Task: estimate the HSE06 result for a vanadium atom occupying a zinc lattice site in wurtzite ZnO [#186] (charge +1, spin 1, about C3v symmetry, nucleus: Zn with 4 O at 1.96 to 2.02 Å, 3.26 Å from the atom with the most spin, mean of 3 alike) (remark: the isotropic part lacks core polarization).
Answer: isotropic part of the zinc-67 hyperfine coupling 2.13 MHz and b(⁶⁷Zn) (hyperfine convention A∥ = a + 2b) 0.16 MHz